Calculated properties

ordered Zr$_{0.5}$Ti$_{0.5}$O$_{2}$ in I4$_{1}$md, neutral zirconium vacancy (V$_\text{Zr}$), 36-atom cell, from the pure elements | r²SCAN-L (remark: doubtful: it includes the strain energy of another functional's geometry) | formation energy 16.4 eV
Hf$_{2}$IrAl$_{3}$ in R$\bar{3}$m, neutral antisite aluminum on the hafnium sublattice (Al$_\text{Hf}$), 24-atom cell, from the pure elements | rSCAN (remark: doubtful: it includes the strain energy of another functional's geometry) | formation energy 1.3 eV